| formula | system | theory | remark | (-1/-2) charge transition level above the VBM of 4H-SiC [eV] |
|---|---|---|---|---|
| interstitial C near the interface of SiO2 on the polar faces of 4H-SiC | 0.6 Å into the amorphous SiO2 from interface 2, the C face, (000-1), of 4H-SiC against SiO2, bonded to 1 C + 2 O at charge +2, bonded to 1 C + 1 H + 1 O + 1 Si at charge -2 | r2SCAN | one site in one model; one charge is only metastable; includes a wider rearrangement of the stack; the defect moves or rebonds away from this site; the same calculation in HSE06 missed its lab check | 3.29 |